Calculated properties

Calculations on Eu on Cd2SeTe(001) with r²SCAN yield a specific interfacial energy of -5.31 J/m².

With r2SCAN+rVV10 with HSE06 band edges, we obtain for cubic potassium fluoride (100) on cubic cadmium selenide (100) a ΔE$_v$ (KF relative to CdSe) of -3.58 eV and a ΔE$_c$ (KF relative to CdSe) of 3.43 eV.

Calculations on the zinc selenide/Zn$_{0.25}$Cd$_{0.75}$S interface on GaAs(001) with HSE06 with spin–orbit coupling yield a ΔE$_c$ (Zn$_{0.25}$Cd$_{0.75}$S relative to ZnSe) of -0.632 eV, a ΔE$_v$ (ZnSe relative to Zn$_{0.25}$Cd$_{0.75}$S) of 0.602 eV, a calculated band gap of ZnSe of 2.32 eV and a calculated band gap of Zn$_{0.25}$Cd$_{0.75}$S of 2.29 eV.

With r²SCAN, we obtain for Ti$_2$Ta$_2$V$_6$GaAl$_3$C$_6$ (P$\bar{6}$m2, #187) a formation enthalpy of -0.7 eV per atom.

With r2SCAN+rVV10, we obtain for cubic copper(111) on top of cubic LaPb$_3$(111), fit 2 a work of separation of 2.09 J/m², a minimum distance across the interface d$_{min}$ of 2.71 Å and a contact potential difference Φ(Cu) − Φ(LaPb$_3$) of 1.03 eV.

With r2SCAN+rVV10, we obtain for R-3m Sb(0001) on Fm-3m HgF2(111), fit 3 (remark: this method failed a lab check: work of separation) a work of separation of 0.833 J/m².

With r2SCAN+rVV10 with HSE06 band edges, we obtain for cubic gallium antimonide (110) on cubic tin telluride (110) a ΔE$_v$ (GaSb relative to SnTe) of -0.119 eV and a ΔE$_c$ (GaSb relative to SnTe) of 0.241 eV.

With r2SCAN+rVV10 with HSE06 band edges, we obtain for cubic barium oxide (100) on tetragonal CaGeN$_2$(001) a ΔE$_v$ (BaO relative to CaGeN$_2$) of -1.01 eV and a ΔE$_c$ (BaO relative to CaGeN$_2$) of -1.79 eV.

With r2SCAN+rVV10, we obtain for Fm-3m RbCl(100) on Pnma SrZnO2(101) a work of separation of 0.475 J/m², a minimum distance across the interface d$_{min}$ of 2.46 Å and an interface dipole barrier of -0.194 eV.

With HSE06 with spin–orbit coupling, we obtain for the InAs$_{0.875}$Sb$_{0.125}$/In$_{0.1875}$Al$_{0.8125}$As$_{0.4375}$Sb$_{0.5625}$ interface on GaSb(001) a ΔE$_v$ (InAs$_{0.875}$Sb$_{0.125}$ relative to In$_{0.1875}$Al$_{0.8125}$As$_{0.4375}$Sb$_{0.5625}$) of 0.0642 eV and a calculated band gap of InAs$_{0.875}$Sb$_{0.125}$ of 0.135 eV.

Calculations on cubic barium telluride (100) on top of rhombohedral RbTmO$_2$(10$\bar{1}$4), fit 2 with r2SCAN+rVV10 yield a work of separation of 0.413 J/m², a minimum distance across the interface d$_{min}$ of 2.54 Å and an interface dipole barrier of 1.14 eV.

Calculations on orthorhombic gallium(001) on top of trigonal magnesium iodide (01$\bar{1}$1) with r2SCAN+rVV10 (remark: this method failed a lab check: work of separation) yield a work of separation of 0.283 J/m².

Calculations on the gold–zinc sulfide (001) interface with r2SCAN with HSE06 band edges (remark: this method failed a lab check: a barrier's change between two contacts on one III–V crystal; this method failed a lab check: a barrier's change between two nitrides or other such compounds on Si or Ge) yield an E$_c$ − E$_F$ at the interface of 1.67 eV and an E$_F$ − E$_v$ at the interface of 1.69 eV. When Au on ZnS is measured, the Schottky barrier for electrons is 2 eV (300 K, n-type).

With r2SCAN+rVV10, we obtain for P63/mmc TaS2(0001) on Cmcm Hf3AlN(010), fit 2 a work of separation of 3.42 J/m², a minimum distance across the interface d$_{min}$ of 2.42 Å and a contact potential difference Φ(TaS$_2$) − Φ(Hf$_3$AlN) of 1.83 eV.

Calculations on monolayer tungsten diselenide contacted by vanadium diselenide with r2SCAN+rVV10 yield an unrelaxed work of adhesion of 0.354 J/m², an interlayer distance of 3.25 Å, a contact work function of 5.22 eV and a shift of the vacuum level caused by the 2D overlayer of -0.241 eV.

Calculations on the tetragonal dititanium nitride (110)/orthorhombic AlGaN$_2$(100) [wurtzite (11-20)] contact with r2SCAN+rVV10 with HSE06 band edges (remark: this method failed a lab check: a barrier's change between two metals on one substrate) yield an E$_c$ − E$_F$ at the interface of 1.67 eV and an E$_F$ − E$_v$ at the interface of 2.72 eV.

With r²SCAN, we obtain for Mg$_2$HfInB$_4$ (P$\bar{6}$m2, #187) a formation enthalpy of -0.5 eV per atom.

With GGA-PBEsol, we obtain for Ca4Bi3Sb (P3m1) an atomic volume of 32 Å3/atom.

Calculations on the bismuth oxybromide/WSi$_2$N$_4$ vdW heterojunction with r2SCAN+rVV10 yield an interlayer binding energy per unit area of 15.8 meV/Å^2, an interlayer distance of 3.39 Å and an interfacial dipole step ΔV of 0.0268 eV.

Calculations on the Mo$_{0.75}$W$_{0.25}$Se$_2$/PtTeSe vdW heterojunction with r2SCAN+rVV10 with HSE06 band edges (remark: this method failed a lab check: barrier for holes) yield a ΔE$_v$ (PtTeSe relative to Mo$_{0.75}$W$_{0.25}$Se$_2$) of -0.0801 eV.

With r2SCAN+rVV10 with HSE06 band edges, we obtain for the tetragonal ruthenium dioxide (100)/titanium dioxide (110) (P4$_2$/mnm) contact, fit 4 (remark: this method failed a lab check: a barrier's change between two metals on one substrate) an E$_c$ − E$_F$ at the interface of 0.667 eV and an E$_F$ − E$_v$ at the interface of 2.71 eV.

With r²SCAN, we obtain for DyB₂C (P4₂/mbc) a shear modulus G of 151 GPa and a modulus of elasticity in tension of 357 GPa.

Calculations on cubic silver(111) on top of rhombohedral lithium cobalt oxide (0001) with r2SCAN+rVV10 yield a minimum distance across the interface d$_{min}$ of 2.81 Å and an interface dipole barrier of 2.32 eV.

With r2SCAN+rVV10, we obtain for tetragonal bismuth oxyiodide (001) on top of cubic lead selenide (100) a work of separation of 0.284 J/m², a minimum distance across the interface d$_{min}$ of 3.60 Å and an interface dipole barrier of -0.0381 eV.

With r2SCAN+rVV10, we obtain for hexagonal cobalt(10$\bar{1}$1) on top of orthorhombic zinc chloride (100) (remark: this method failed a lab check: work of separation) a work of separation of 1.08 J/m².

Calculations on β-Ga2O3/β-Al0.75Ga1.25O3 on β-Ga2O3(010) with a dielectric-dependent hybrid with spin–orbit coupling yield a ΔE$_c$ (β-Al$_{0.75}$Ga$_{1.25}$O$_3$ relative to β-Ga$_2$O$_3$) of 0.748 eV, a calculated band gap of β-Ga$_2$O$_3$ of 5.04 eV and a calculated band gap of β-Al$_{0.75}$Ga$_{1.25}$O$_3$ of 5.78 eV.

Calculations on hexagonal zirconium(II) oxide with r²SCAN yield a shear modulus G of 127 GPa and a modulus of elasticity in tension of 317 GPa.

With r²SCAN, we obtain for a Rh$_3$Ta/a-Al$_2$O$_3$ stack (remark: a learned potential made the glass; this method failed a lab check: effective work function on HfO₂) an effective workfunction Φ$_{eff}$ of 4.56 eV.

Calculations on rhombohedral nickel(II) sulfide (11$\bar{2}$0) on top of cubic lithium telluride (110), fit 2 with r2SCAN+rVV10 (remark: this method failed a lab check: work of separation) yield a work of separation of 0.544 J/m².

With r2SCAN+rVV10, we obtain for tetragonal iron platinum (001) on top of cubic aluminum phosphide (100) a minimum distance across the interface d$_{min}$ of 2.38 Å and an interface dipole barrier of 0.261 eV.

With r2SCAN+rVV10 with HSE06 band edges, we obtain for the hexagonal osmium(10$\bar{1}$1)/orthorhombic AgCd$_2$GaS$_4$(010) contact (remark: this method failed a lab check: a barrier's change between two metals on one substrate) an E$_c$ − E$_F$ at the interface of 0.398 eV and an E$_F$ − E$_v$ at the interface of 1.83 eV.

With r2SCAN+rVV10 with HSE06 band edges, we obtain for the tetragonal V$_8$N(100)/cubic gallium antimonide (110) contact (remark: this method failed a lab check: a barrier's change between two metals on one substrate) an E$_c$ − E$_F$ at the interface of 0.276 eV and an E$_F$ − E$_v$ at the interface of 0.338 eV.